Calculations on Si hopping along Si³⁺-O-Si⁴⁺ at a Si(111)/SiO2 interface, model A (across 6: Si-O-Si 131°) with PET-MAD (a learned potential) yield a formation energy referenced to the atom in crystalline Si of 3.95 eV and a migration energy of 0.907 eV.